GaAs0.875P0.125/In0.125Ga0.875P0.8125Sb0.1875 on In0.125Al0.875As(001) by HSE06 + SOC => Ev(GaAs₀.₈₇₅P₀.₁₂₅) - Ev(In₀.₁₂₅Ga₀.₈₇₅P₀.₈₁₂₅Sb₀.₁₈₇₅) 0.0289 eV, calculated band gap Eg of GaAs₀.₈₇₅P₀.₁₂₅ 1.22 eV
β-In₀.₅Al₀.₅GaO₃/β-Ga₂O₃ heterojunction, coherently strained to (010)-oriented β-Ga₂O₃ by a dielectric-dependent hybrid + SOC (remark: this method failed a lab check: barrier for holes) => Ev(β-In0.5Al0.5GaO3) - Ev(β-Ga2O3) 0.241 eV
β-Al0.5Ga1.5O3/β-AlGaO3 on β-Ga2O3(−201) by a dielectric-dependent hybrid + SOC (remark: this method failed a lab check: barrier for holes) => Ev(β-Al₀.₅Ga₁.₅O₃) - Ev(β-AlGaO₃) 0.153 eV
PbTiO₃/SrSnO₃ heterojunction, coherently strained to (001)-oriented Ba₀.₅Ca₀.₅Hf₀.₅Ti₀.₅O₃ by a dielectric-dependent hybrid + SOC => Ev(PbTiO₃) - Ev(SrSnO₃) 1.79 eV, calculated band gap Eg of PbTiO₃ 2.36 eV, calculated band gap Eg of SrSnO₃ 4.50 eV
La0.5Y0.5ScO3/K0.5Ag0.5Ta0.5Nb0.5O3 on K0.5Ag0.5TaO3(001) by a dielectric-dependent hybrid + SOC => Ev(La₀.₅Y₀.₅ScO₃) - Ev(K₀.₅Ag₀.₅Ta₀.₅Nb₀.₅O₃) -0.404 eV, calculated band gap Eg of La₀.₅Y₀.₅ScO₃ 6.35 eV, calculated band gap Eg of K₀.₅Ag₀.₅Ta₀.₅Nb₀.₅O₃ 3.11 eV
β-Al₀.₂₅In₀.₅Ga₁.₂₅O₃/β-Al₀.₇₅In₀.₅Ga₀.₇₅O₃ heterojunction, coherently strained to (001)-oriented β-Al₀.₂₅In₀.₅Ga₁.₂₅O₃ by a dielectric-dependent hybrid + SOC (remark: this method failed a lab check: barrier for holes) => Ev(β-Al₀.₂₅In₀.₅Ga₁.₂₅O₃) - Ev(β-Al₀.₇₅In₀.₅Ga₀.₇₅O₃) 0.125 eV
β-Ga₁.₇₅In₀.₂₅O₃/β-Ga₁.₇₅Al₀.₂₅O₃ heterojunction, coherently strained to (−201)-oriented β-Al₀.₇₅In₀.₂₅GaO₃ by a dielectric-dependent hybrid + SOC (remark: this method failed a lab check: barrier for holes) => Ev(β-Ga1.75In0.25O3) - Ev(β-Ga1.75Al0.25O3) 0.159 eV
Ba0.5Pb0.5Hf0.5Ti0.5O3/Ba0.5Sr0.5Zr0.75Sn0.25O3 on Ba0.5Pb0.5Hf0.5Ti0.5O3(001) by a dielectric-dependent hybrid + SOC => Ev(Ba₀.₅Pb₀.₅Hf₀.₅Ti₀.₅O₃) - Ev(Ba₀.₅Sr₀.₅Zr₀.₇₅Sn₀.₂₅O₃) 1.06 eV, calculated band gap Eg of Ba₀.₅Pb₀.₅Hf₀.₅Ti₀.₅O₃ 3.59 eV, calculated band gap Eg of Ba₀.₅Sr₀.₅Zr₀.₇₅Sn₀.₂₅O₃ 6.13 eV
GaSb/Mg₀.₈₇₅Hg₀.₁₂₅Se heterojunction, coherently strained to (110)-oriented GaSb by HSE06 + SOC => Ev(GaSb) - Ev(Hg₀.₁₂₅Mg₀.₈₇₅Se) 2.03 eV, calculated band gap Eg of GaSb 0.593 eV, calculated band gap Eg of Mg0.875Hg0.125Se 2.40 eV
β-Ga₂O₃/β-Al₀.₅In₀.₂₅Ga₁.₂₅O₃ heterojunction, coherently strained to (010)-oriented β-Ga₂O₃ by a dielectric-dependent hybrid + SOC (remark: this method failed a lab check: barrier for holes) => Ev(β-Ga₂O₃) - Ev(β-Al₀.₅In₀.₂₅Ga₁.₂₅O₃) -0.0993 eV
GaN/In0.1875Al0.3125Ga0.5N on GaN(0001) by HSE06 + SOC (remark: this method failed a lab check: barrier for holes) => Ev(GaN) - Ev(In₀.₁₈₇₅Al₀.₃₁₂₅Ga₀.₅N) -0.0147 eV
InAs0.375P0.625/Zn0.3125Cd0.6875Se on GaSb(110) by HSE06 + SOC => Ev(InAs₀.₃₇₅P₀.₆₂₅) - Ev(Zn₀.₃₁₂₅Cd₀.₆₈₇₅Se) 0.623 eV, calculated band gap Eg of InAs₀.₃₇₅P₀.₆₂₅ 0.579 eV, calculated band gap Eg of Zn₀.₃₁₂₅Cd₀.₆₈₇₅Se 1.39 eV